DFT results

| crystal | space group | case | method | remark | result |
|---|---|---|---|---|---|
| As2 Bi2 Hf3 Sc1 | P3m1, #156 | - | DFT-r2SCAN | - | volume 22.7 Å³/atom |
| Br2 Ca1 Cl1 K1 | Cmcm, #63 | - | DFT-PBEsol | - | lattice constant a 4.209 Å; lattice constant b 13.92 Å; lattice constant c 10.12 Å; density 3.073 g/cm³; mean distance to the nearest neighbour 2.860 Å |
| BaSrTa2O6 | P4/mmm | - | optB86b-vdW | doubtful: it includes the strain energy of another functional's geometry | energy of formation -3.14 eV/atom |
| Bi1 In1 O3 | Pna2_1, #33 | uniaxial strain ∥ [010]: +0.8% | DFT-PBEsol | - | calculated smallest direct gap 2.902 eV |
| Al4 Pt2 V1 | R-3m, #166 | uniaxial strain ∥ [1-100]: +3% | HISS | not the ground state | calculated band gap 0.00 eV |
| ordered NiSn0.25Si0.75 | Cmm2, #35 | - | MACE-MPA-0 (machine-learned potential) | doubtful: it relaxed to a cell whose proportions differ from the given one's by over 8%; without LO-TO splitting | top optical phonon 311 cm-1 |
| Ca1 La1 Te4 Y2 | P2/m, #10 | uniaxially strained by +1.6% along [001], zero transverse strain | DFT-r2SCAN | - | density of states within about 0.2 eV of the Fermi level 0.537 states/eV per atom; energy relative to the unstrained cell 2.229 meV/atom; uniaxial stress, positive in tension 1.395 GPa |
| RhFeNi2O6 | R3 | R3 order with 100% unlike pairs | DFT-PBEsol | doubtful | volume 9.2 Å³/atom |